{"formula": "interstitial C at the Σ11 (113)[1-10] symmetric tilt grain boundary in fluorite NiSi2", "case": "most stable interstitial site, one solute atom per 0.72 nm²", "xc": "r2SCAN meta-GGA", "remark": "not checked against measurements", "segregation energy, E_seg, with the solute at an interstitial site in bulk NiSi₂ as reference (negative for attraction) [eV]": -2.16}